{"formula": "HgTa2O6", "sg": "No. 60", "case": "neutral Va_O defect", "xc": "r²SCAN", "change of the net moment by a vacancy [μB]": 0.00}
{"formula": "hafnium pyroarsenate", "sg": "No. 5", "case": "neutral Va_O defect", "xc": "r²SCAN", "change of the net moment by a vacancy [μB]": 0.00}
{"formula": "Bi4GeSe7", "sg": "P-3m1", "case": "neutral Se vacancy", "xc": "r2SCAN+D4", "change of the net moment by a vacancy [μB]": 0.00}
{"formula": "Si5As6O25", "sg": "P-1", "case": "neutral O vacancy", "xc": "r²SCAN", "change of the net moment by a vacancy [μB]": 0.00}
{"formula": "Cs2Ag3Cu3Ge8Si6S24", "sg": "P2", "case": "neutral Ge vacancy", "xc": "r2SCAN+rVV10", "change of the net moment by a vacancy [μB]": 2}
{"formula": "ScZr3N", "sg": "No. 221", "case": "neutral Va_N defect", "xc": "r²SCAN", "change of the net moment by a vacancy [μB]": 0.00}
{"formula": "LiLuO2", "sg": "No. 141", "case": "neutral Va_O defect", "xc": "r²SCAN", "change of the net moment by a vacancy [μB]": 0.00}
{"formula": "Ba4La8Zn3SnO20", "sg": "No. 3", "case": "neutral Va_Zn defect", "xc": "r2SCAN+U", "change of the net moment by a vacancy [μB]": 0.00}
{"formula": "Cs5Cu2In2ReSe10", "sg": "No. 15", "case": "neutral Va_Cu defect", "xc": "r2SCAN+rVV10", "change of the net moment by a vacancy [μB]": 1}
{"formula": "InGaN2", "sg": "P3m1", "case": "neutral Ga vacancy", "xc": "r²SCAN", "remark": "unsure", "change of the net moment by a vacancy [μB]": 0.00}
{"formula": "Al2Ti8N7", "sg": "No. 166", "case": "neutral Va_Al defect", "xc": "r²SCAN", "change of the net moment by a vacancy [μB]": 0.00}
{"formula": "Mn4ScN5", "sg": "C2/m", "case": "neutral N vacancy", "xc": "r²SCAN", "change of the net moment by a vacancy [μB]": 0.02}
{"formula": "Pb7SnTe8", "sg": "No. 225", "case": "neutral Va_Pb defect", "xc": "r2SCAN+rVV10", "change of the net moment by a vacancy [μB]": 0.00}
{"formula": "MgVO2", "sg": "No. 141", "case": "neutral Va_V defect", "xc": "r2SCAN+U", "change of the net moment by a vacancy [μB]": 3.25}
{"formula": "LiIn5Se8", "sg": "No. 111", "case": "neutral Va_In defect", "xc": "r2SCAN+rVV10", "change of the net moment by a vacancy [μB]": 1}
{"formula": "Ca7LaW7SbO32", "sg": "P-4", "case": "neutral O vacancy", "xc": "r²SCAN", "change of the net moment by a vacancy [μB]": 0.00}